Calculated properties

reaction Co(iPr-dad)2(g) + 2 SiH3CH3(g) → CoSi2(s) + 8/3 CH3CCH(g) + 2 CH3CN(g) + 2 C2H4(g) + 2 HCN(g) + 26/3 H2(g), iPr-dad: 1,4-diisopropyl-1,4-diazabutadiene / RPBE//rev-vdW-DF2 (remark: this method missed its lab check, putting depositions too far uphill) / ΔE<sub>rxn</sub> (electronic): 9.95 eV / Gibbs free energy of reaction at 200 °C and 1 bar partial pressure of each gas: -1.90 eV / Gibbs free energy of reaction at 300 °C and 1 bar partial pressure of each gas: -3.97 eV / Gibbs free energy of reaction at 400 °C and 1 bar partial pressure of each gas: -6.04 eV